DFT results

monoclinic gallium(III) oxide, interstitial oxygen, charge +1, spin 1/2, about C1 symmetry, nucleus: Ga with 4 O at 1.83 to 1.88 Å, 2.84 Å from the atom with the most spin by hybrid DFT (HSE06) -> ⁶⁹Ga quadrupolar coupling constant C_Q 19.2 MHz, quadrupole asymmetry parameter 0.21, N↑ − N↓ in the atom's Voronoi cell -0.001 electrons, integrated p spin density inside the atomic PAW sphere -0.001 electrons
wurtzite GaN in P63mc, Sb on Ga's site, charge +1, spin 1/2, about C3v symmetry, nucleus: Ga with 4 N at 1.93 to 1.97 Å, 5.16 Å from the atom with the most spin, mean of 3 alike by DD-PBE0 on HSE06 geometries -> ⁶⁹Ga quadrupolar coupling constant C_Q 15.9 MHz, N↑ − N↓ in the atom's Voronoi cell 0.005 electrons